With r²SCAN, we obtain for the (100) surface of TiFeRhAl intermetallic (F-43m, cubic) (terminated by a half layer of FeRh, with TiAl beneath) a scalar surface stress ½ Tr f (positive if tensile) of 2.3 N/m.

With PBE0, we obtain for Ca on Al's site next to Ca on Al's site in wurtzite AlN (P63mc) an association energy (energy cost of separating the pair) for (Ca<sub>Al</sub>-Ca<sub>Al</sub>)<sup>••</sup> from Ca<sub>Al</sub><sup>•</sup> + Ca<sub>Al</sub><sup>•</sup> of -0.11 eV, an association energy (energy cost of separating the pair) for (Ca<sub>Al</sub>-Ca<sub>Al</sub>)<sup>•</sup> from Ca<sub>Al</sub><sup>×</sup> + Ca<sub>Al</sub><sup>•</sup> of 0.27 eV, an association energy (energy cost of separating the pair) for (Ca<sub>Al</sub>-Ca<sub>Al</sub>)<sup>×</sup> from Ca<sub>Al</sub><sup>×</sup> + Ca<sub>Al</sub><sup>×</sup> of 0.17 eV, an association energy (energy cost of separating the pair) for (Ca<sub>Al</sub>-Ca<sub>Al</sub>)′ from Ca<sub>Al</sub>′ + Ca<sub>Al</sub><sup>×</sup> of 0.19 eV and an association energy (energy cost of separating the pair) for (Ca<sub>Al</sub>-Ca<sub>Al</sub>)′′ from Ca<sub>Al</sub>′ + Ca<sub>Al</sub>′ of -0.64 eV.

Calculations on a neutral lattice vacancy (VCo) in ε-cobalt metal (P4<sub>1</sub>32, cubic) (site 8c at 0.06 0.06 0.06, Co-rich) with r²SCAN yield a ΔE<sub>f</sub> of 1.2 eV. In experiments on Co (P63/mmc), the vacancy formation energy is 1.34 eV (positron angular correlation).

Calculations on the (10-10) surface of barium niobium oxide (BaNb<sub>4</sub>O<sub>11</sub>) (P6<sub>3</sub>22, hexagonal) (terminated by a half layer of Nb<sub>2</sub>O<sub>2</sub>, with 2 O and 2 O beneath, from the bulk band edges) with HSE06 yield an electron affinity of 5.1 eV.

Calculations on silicon-site magnesium neighboring a native carbon interstitial (Mg<sub>Si</sub>–C<sub>i</sub>) in 4H-carborundum with HSE06 (remark: Mg_Si–C_i can rearrange into a lower defect; shallow levels aren't counted) yield a q<sub>min</sub> (most negative stable charge) of -2 e.

With r²SCAN+rVV10 with HSE06 band edges, we obtain for interstitial Cd in MgCd3S4 (P-43m) (remark: further charges may be stable) a ZPL energy for hole capture by the 0 charge state of 2.27 eV, a d<sub>FC</sub> (hole capture, initial charge state 0) of 0.51 eV, a photoluminescence peak energy for radiative recombination of a valence-band hole with the defect in charge state 0 of 1.76 eV and a luminescence band width at 300 K for capture of a hole by the defect with charge 0 of 0.40 eV.

With r²SCAN, we obtain for the (0001) surface of Ni<sub>3</sub>Pd<sub>2</sub> intermetallic (R-3m, rhombohedral) (Pd-terminated, with Ni beneath) a vertical relaxation of surface palladium (negative towards the centre of the slab) of -0.02 Å.

Calculations on a random solid solution of V<sub>0.25</sub>Ti<sub>0.75</sub>B<sub>2</sub> (P6/mmm, hexagonal) with r²SCAN yield an enthalpy of mixing of 5.7 meV atom⁻¹, a mixing enthalpy interaction parameter of 0.091 eV per shared site, a density of 4.68 g/cm^3 and a V/V<sub>Vegard</sub> − 1 of -0.1 %.

With DD-RSH-CAM, we obtain for a missing magnesium atom (VMg) in strontium magnesium platinum oxide (Sr<sub>3</sub>MgPtO<sub>6</sub>) (R-3c, rhombohedral) (remark: further charges may be stable) an acceptor ionization energy (0/-1) of 1.46 eV, an E<sub>CBM</sub> - E(0/-1) of 4.68 eV, an E(-1/-2) - E<sub>VBM</sub> of 1.93 eV and an E<sub>CBM</sub> - E(-1/-2) of 4.21 eV.

With r²SCAN, we obtain for Ca on Zr's site next to Ti on Zr's site in monoclinic ZrO2 (P21/c) a metastable E(-1/-2) - E<sub>VBM</sub> of 0.41 eV.

With r²SCAN with HSE06 band edges, we obtain for a missing bismuth atom (VBi) in rhombohedral double perovskite Ba<sub>2</sub>BiSbO<sub>6</sub> (in the growth that favours it most) (remark: further charges may be stable) a formation energy at the VBM for charge state -1 of 2.67 eV and a formation energy at the VBM for charge state -3 of 3.81 eV.

Calculations on the (10-10) surface of lanthanum nickel phosphide (LaNiP) (P6<sub>3</sub>/mmc, hexagonal) (terminated by a half layer of La, with NiP beneath) with r²SCAN yield a vertical relaxation of surface lanthanum (negative towards the centre of the slab) of -0.26 Å.

Calculations on the (10-11) surface of Ba6SrZr(BO3)6 (R-3) (ending in Ba over 2 O and, on the other side, ending in BO over SrO2) with r²SCAN yield a mean surface energy γ of 0.83 J/m², an offset of occupied surface levels above the VB edge of 0.60 eV and a mean tensile surface stress τ (in-plane average) of -0.1 N/m.

With HSE06, we obtain for zirconium-site aluminum neighboring hafnium-site titanium (AlZr–TiHf) in ordered Hf<sub>0.5</sub>Zr<sub>0.5</sub>O<sub>2</sub> (Pc, monoclinic) (an ordered alloy) an association energy (energy cost of separating the pair) for E<sub>F</sub> = E<sub>v</sub> + E<sub>g</sub>/2 of 0.24 eV, an association energy (energy cost of separating the pair) for n-type limit, E<sub>F</sub> = E<sub>c</sub> of -0.13 eV and an association energy (energy cost of separating the pair) for neutral pair from neutral constituents of 0.18 eV.

With r²SCAN, we obtain for the (110) surface of manganese iron boride (Mn<sub>2</sub>FeB<sub>2</sub>) (P4/mbm, tetragonal) (Mn-terminated, with 2 Fe beneath) a workfunction of 4.4 eV.

With r²SCAN, we obtain for the (010) surface of cadmium zinc oxide (Cd<sub>2</sub>ZnO<sub>3</sub>) (Imm2, orthorhombic) (Cd-terminated, with O beneath) a surface energy of 1.0 J/m².

Calculations on the (001) surface of CaYCuSe<sub>2</sub>S (Cmcm, orthorhombic) (terminated by a half layer of CaCuS, with Se beneath) with r²SCAN yield an offset of occupied surface levels above the VB edge of 0.25 eV and a scalar surface stress ½ Tr f (positive if tensile) of -0.1 N/m.

Calculations on the (201) surface of CaGe2O5 (Pbam) (ending in O over CaGe2O2) with r²SCAN yield a surface energy of 1.1 J/m².

With r²SCAN with HSE06 band edges, we obtain for N on O's site in LiVO2(TeO3) (P212121) (site 4a at 0.18 0.68 0.08, in the growth that favours it most) a defect formation energy with E<sub>F</sub> halfway between the VBM and CBM of 3.24 eV.

Calculations on the (110) surface of Sr2BiGaO6 (I4/m) (ending in half a plane of Sr2O2 over O, from the bulk band edges) with HSE06 yield an ionisation energy of 6.0 eV.

Calculations on the (010) surface of ordered Sc<sub>0.25</sub>Al<sub>0.75</sub>N (Cm, monoclinic) (ScAl<sub>3</sub>N<sub>4</sub>-terminated, with ScAl<sub>3</sub>N<sub>4</sub> beneath) with r²SCAN yield an offset of occupied surface levels above the VB edge of 0.30 eV, a bulk CBM minus lowest unoccupied surface-state energy of 0.86 eV and a scalar surface stress ½ Tr f (positive if tensile) of 0.0 N/m.

Calculations on As vacancy in Sr3Si2As4 (C2/c) (site 8f at 0.24 0.43 0.25) with r²SCAN+rVV10 with HSE06 band edges (remark: further charges may be stable) yield an E(+1/0) - E<sub>VBM</sub> of 1.47 eV and a donor ionization energy (+1/0) of 0.03 eV.

With r²SCAN with HSE06 band edges, we obtain for germanium-site aluminum (AlGe) in stannite-type CZGeSe (in the growth that favours it most) a defect formation energy with E<sub>F</sub> halfway between the VBM and CBM of 0.33 eV.

Calculations on the (20-1) surface of Ti5TaC4 (C2/m) (ending in Ti over Ti and 2 C and, on the other side, ending in Ti over 2 C) with r²SCAN yield a mean surface energy γ of 2.99 J/m² and a mean tensile surface stress τ (in-plane average) of 0.5 N/m.